Calculated properties

TiNbGaC [P-6m2] | r²SCAN | modulus of rigidity (G): 116 GPa | E: 284 GPa | Poisson's ratio (μ): 0.23 | mass density: 6.62 g/cm3 | bulk modulus under hydrostatic loading: 173 GPa | A^U: 0.06
rock salt PaAs | r²SCAN | modulus of rigidity (G): 63.8 GPa | E: 163 GPa | Poisson's ratio (μ): 0.28 | mass density: 10.5 g/cm3 | bulk modulus under hydrostatic loading: 123 GPa | A^U: 2.9
MgPdAu [Cm] | r²SCAN | modulus of rigidity (G): 48.4 GPa | E: 128 GPa | Poisson's ratio (μ): 0.33 | mass density: 11.2 g/cm3 | bulk modulus under hydrostatic loading: 125 GPa | A^U: 0.79
tetragonal SrMgSn3 [#119] | r²SCAN | modulus of rigidity (G): 4.8 GPa | E: 13.9 GPa | Poisson's ratio (μ): 0.44 | mass density: 5.22 g/cm3 | bulk modulus under hydrostatic loading: 37.7 GPa | A^U: 2.6
monoclinic La5YN5 [#12] | r²SCAN | modulus of rigidity (G): 64.6 GPa | E: 161 GPa | Poisson's ratio (μ): 0.24 | mass density: 6.66 g/cm3 | bulk modulus under hydrostatic loading: 105 GPa | A^U: 0.01
orthorhombic Ca2MnAs2 [#72] | r²SCAN | modulus of rigidity (G): 27.1 GPa | E: 69.7 GPa | Poisson's ratio (μ): 0.29 | mass density: 3.94 g/cm3 | bulk modulus under hydrostatic loading: 53.9 GPa | A^U: 1.3
tetragonal CrCo2Pd9 [#123] | r²SCAN | modulus of rigidity (G): 56.2 GPa | E: 152 GPa | Poisson's ratio (μ): 0.35 | mass density: 10.8 g/cm3 | bulk modulus under hydrostatic loading: 173 GPa | A^U: 1.5
tetragonal CdZn3Se4 [#115] | r2SCAN+rVV10 | modulus of rigidity (G): 24.3 GPa | E: 64.8 GPa | Poisson's ratio (μ): 0.33 | mass density: 5.44 g/cm3 | bulk modulus under hydrostatic loading: 64.1 GPa | A^U: 0.82
orthorhombic ZnFeSiO4 [#63] | r2SCAN+U | modulus of rigidity (G): 59.0 GPa | E: 157 GPa | Poisson's ratio (μ): 0.33 | mass density: 4.73 g/cm3 | bulk modulus under hydrostatic loading: 152 GPa | A^U: 0.74
hexagonal Zr3IrGa5 [#189] | r²SCAN | modulus of rigidity (G): 79.4 GPa | E: 200 GPa | Poisson's ratio (μ): 0.26 | mass density: 8.67 g/cm3 | bulk modulus under hydrostatic loading: 138 GPa | A^U: 0.34
hexagonal MgIn2As2 [#194] | r²SCAN | modulus of rigidity (G): 29.3 GPa | E: 74.8 GPa | Poisson's ratio (μ): 0.27 | mass density: 5.40 g/cm3 | bulk modulus under hydrostatic loading: 55.2 GPa | A^U: 0.30
AlB2-type YB2 [#191] | r²SCAN | modulus of rigidity (G): 158 GPa | E: 360 GPa | Poisson's ratio (μ): 0.14 | mass density: 5.04 g/cm3 | bulk modulus under hydrostatic loading: 167 GPa | A^U: 0.02 [expt.: density 5.07 g/cm³ (AlB2 type, calculated from lattice constants, X-ray density)]
Nb2NiGe [P21/m] | r²SCAN | modulus of rigidity (G): 86.0 GPa | E: 225 GPa | Poisson's ratio (μ): 0.31 | mass density: 8.48 g/cm3 | bulk modulus under hydrostatic loading: 192 GPa | A^U: 0.83
tetragonal PdPtGa4 [#123] | r²SCAN | modulus of rigidity (G): 20.9 GPa | E: 59.4 GPa | Poisson's ratio (μ): 0.42 | mass density: 9.26 g/cm3 | bulk modulus under hydrostatic loading: 122 GPa | A^U: 0.70
monoclinic Ca2CoSbO6 [#11] | r2SCAN+U | modulus of rigidity (G): 84.1 GPa | E: 215 GPa | Poisson's ratio (μ): 0.28 | mass density: 5.11 g/cm3 | bulk modulus under hydrostatic loading: 163 GPa | A^U: 0.11
tetragonal Ba2Sr2Sb2S [#139] | r2SCAN+rVV10 | modulus of rigidity (G): 21.4 GPa | E: 53.6 GPa | Poisson's ratio (μ): 0.25 | mass density: 4.45 g/cm3 | bulk modulus under hydrostatic loading: 35.7 GPa | A^U: 1.2